DFT results

[HSE06 on r²SCAN+rVV10 geometries] a free-standing (111) film of 3 cation layers cut from non-polar orthorhombic (Pbcn) ZrO2, indexed on a 5.0 × 5.6 × 5.2 Å cell, bare (remark: this method missed its lab check; the Pbcn crystal isn't quite a minimum; it may have no barrier to the lower form; only metastable; the k-mesh can miss a band edge): ionization energy (IE) from the bulk VBM to the higher of the two faces' vacuum levels = 8.43 eV, bulk-referenced ionization potential on the side with the lower vacuum level = 7.94 eV
[r²SCAN+rVV10] α-cristobalite SiO2(101) with 4.9 single silanols per nm², reaction O-WCl4* + ZnEt2 → O-WEtCl3* + ZnEtCl (ligand swap with a co-reactant; following O-H* + WCl5 → O-WCl4* + HCl; the grafted W is bonded to one O and one OH of the surface), 1.63 nm² cell: Bader partial charge of the reacting tungsten atom at the transition state = 2.41 e, Bader partial charge of the reacting chlorine atom at the transition state = -0.56 e, Bader partial charge of the reacting zinc atom at the transition state = 0.87 e, Bader partial charge of the reacting carbon atom at the transition state = -0.47 e
[HSE06+D3(BJ)] interstitial H near the interface of amorphous Al2O3 on SnO(001), site in a-Al2O3 at 4.9 Å from interface no. 2, bound to 1 O in the +1 state and to 2 Al in the -1 state (remark: one site in one model; this method missed its lab check): isotropic 1H hyperfine parameter at the most spin-polarized atom in charge state 0 = 1404.7 MHz
[r²SCAN+rVV10] bare Mo(110) surface, band of the skeletal bend at Si bonded to three F and Mo (mixed with the Mo-F stretch of F bonded to Mo and Si; the higher in wavenumber of 2 such; one mode per cell) at the reacting site before the step F* + SiF3* → SiF4 (earlier: SiF4 dissociates at its bond to F), in-plane cell area of 1.1 nm² (remark: such values missed their lab check in r2SCAN+rVV10): harmonic frequency ω = 437 cm^-1